DFT results

Formula & Functional & Remark & Adsorption Gibbs free energy ΔG$_{ads}$(T, p) at T = 200 °C and p = 10 Pa, harmonic approximation [eV] & Adsorption Gibbs free energy ΔG$_{ads}$(T, p) at T = 300 °C and p = 10 Pa, harmonic approximation [eV] & Adsorption Gibbs free energy ΔG$_{ads}$(T, p) at T = 400 °C and p = 10 Pa, harmonic approximation [eV] \\
\hline
cyclic adsorbate cyclo[C(CH$_{2}$)CHCHCHCH] on an Ir(211) slab & optB88-vdW//rev-vdW-DF2 & the same calculation in rev-vdW-DF2 missed its lab check on binding energies & -2.40 & -2.10 & -1.81 \\
H$_{2}$O on Mo(110) & rev-vdW-DF2 & this method missed its lab check on binding energies & 0.38 & 0.59 & 0.80 \\